- hexagonal vanadium diboride: optB88-vdW (remark: doubtful: it includes the strain energy of another functional's geometry) ΔEf -0.74 eV per atom [experimental value: formation enthalpy = -203.9 kJ/mol (hexagonal)]
- tetragonal MgCdCu2O4 in P4mm, No. 99: PBEsol calculated band gap 0.00 eV
- orthorhombic ZrNb2TiSi4 in Pmm2, No. 25: PBE cell volume per atom 16.2 Å³/atom
- orthorhombic BaPbSn2O6 in Pmm2, No. 25: revPBE (remark: doubtful: it includes the strain energy of another functional's geometry) ΔEf -1.54 eV per atom
- orthorhombic antimony triselenide, +2% isotropic strain within the (100) plane: HSE06@PBE calculated Eg^dir 1.498 eV [experimental value: unstrained Sb2Se3 (orthorhombic, Pnma): smallest direct gap = 1.17 eV (298 K)]
- rhombohedral Sn2Ge2SSe3 in R-3m, No. 166, +0.8% isotropic strain within the (0001) plane: LDA strain energy 0.766 meV/atom, mean biaxial stress (tension positive) 0.763 GPa
- CrB-type calcium monosilicide in Cmcm, No. 63: PBE density of states N(E) averaged over approximately EF ± 0.2 eV 0.452 states/eV per atom
- monoclinic Pb5GeSi2 in Cm, No. 8: PET-OMat-S (machine-learned potential) cell volume per atom 34.5 Å³/atom
- Hg4SSeTe2 in P-42m: PET-OMat-S+D3(BJ) (machine-learned potential) ΔEf -0.12 eV per atom
- trigonal Ge3Sn2C3 in P3m1, No. 156, P = 6 GPa: rev-vdW-DF2 density of states N(E) averaged over approximately EF ± 0.2 eV 0.309 states/eV per atom
- GaAlN2 in R-3m, at 12 GPa: HSE06@PBE calculated Eg^dir 4.612 eV
- CdMnTe2 in P3m1: PBE (remark: not the ground state) cell volume per atom 33.8 Å³/atom
- monoclinic MgZn5O6 in Cm, No. 8, uniaxial [100] strain of -2.4%: MACE-MPA-0+D3(BJ) (machine-learned potential) cell volume per atom 12.0 Å³/atom
- trigonal Pt5SSe6Te3 in P3m1, No. 156, +1% biaxial strain parallel to (0001), zero out-of-plane strain: optB88-vdW density of states N(E) averaged over approximately EF ± 0.4 eV 0.344 states/eV per atom
- TaNb4C5 in C2/m: PBE calculated band gap 0.00 eV
- monoclinic VSnS4 in P2/m, No. 10, +0.75% isotropic strain within the (100) plane: PBE+D3(BJ) (remark: not the ground state) a 5.378 angstrom, b-axis lattice constant 3.464 angstrom, lattice constant c 6.322 angstrom, ρ_calc 4.200 g/cm³, mean distance to the closest neighbouring atom 2.415 angstrom, minimum first-shell coordination distance d_min of V 2.376 angstrom
- orthorhombic NbCr2Si6 in C222, No. 21, +2% biaxial strain parallel to (001), zero out-of-plane strain: TPSS density of states N(E) averaged over approximately EF ± 0.2 eV 0.446 states/eV per atom
- orthorhombic SiGeO4 in Cmmm, No. 65: HSE06@PBE calculated band gap 5.04 eV
- rhombohedral Ru2IrNiAl4 in R-3m, No. 166: PET-OMat-S (machine-learned potential) Voigt–Reuss–Hill shear modulus 115.7 GPa, Hill-averaged Young's modulus 289.8 GPa, elastic tensor component C11 352.7 GPa, elastic tensor component C12 117.6 GPa, elastic tensor component C13 113.4 GPa, elastic tensor component C33 362.6 GPa
- orthorhombic TiNbO4 in Cmmm, No. 65: optB88-vdW+U cell volume per atom 11.4 Å³/atom
- stishovite (SiO2) in P42/mnm, at 8 GPa: PBE+D3(BJ) ρ_calc 4.322 g/cm³, mean distance to the closest neighbouring atom 1.760 angstrom, minimum distance from Si to any other atom 1.760 angstrom [experimental value: SiO2 (stishovite, P42/mnm) at ambient pressure: density = 4.287 g/cm³ (calculated from cell)]
- Al6PAs5 in P3m1: HSE06@PBE calculated band gap 2.03 eV
- Re2S3Se, ultrathin sheet: PBEsol mean distance to the closest neighbouring atom 2.403 angstrom, vertical height h between the lowest and highest atoms 3.411 angstrom, a 3.028 angstrom, b-axis lattice constant 5.707 angstrom, ⟨d⟩ from the Re site to its 6 NNs 2.433 angstrom
- cubic PbTiO3 (PTO) in Pm-3m, No. 221, lattice fixed to that of PbZrO3: PBE+U calculated Eg^dir 2.065 eV
- NiPtCu6 in Fm-3m: PBE (remark: without LO-TO splitting) highest phonon wavenumber at q = 0 (without LO–TO splitting) 256 cm-1
- monoclinic TaW2Mo in C2/c, No. 15: r2SCAN+rVV10 density of states N(E) averaged over approximately EF ± 0.4 eV 0.407 states/eV per atom
- monoclinic Ge2Si3O10 in C2, No. 5, +0.5% isotropic strain within the (001) plane: rigid-ion Morse (force field) cell volume per atom 23.9 Å³/atom
- cubic Sc3PbC in Pm-3m, No. 221, +1.5% isotropic strain within the (001) plane: PBE cell volume per atom 19.4 Å³/atom
- wurtzite GaAs in P63mc, +2% biaxial strain in the (10-10) plane, other dimensions held: PBEsol+D3 strain energy 9.662 meV/atom, mean biaxial stress (tension positive) 3.232 GPa
- monoclinic Sn5MgO6 in Pm, No. 6: r2SCAN+D3(BJ) cell volume per atom 17.2 Å³/atom
- orthorhombic CaCeZr2O7 in Imma, No. 74: PBE cell volume per atom 13.7 Å³/atom
- trigonal Zn3HgSeSTe2 in P3m1, No. 156: MACE-MPA-0 (machine-learned potential) (remark: without LO-TO splitting) highest phonon wavenumber at q = 0 (without LO–TO splitting) 262 cm-1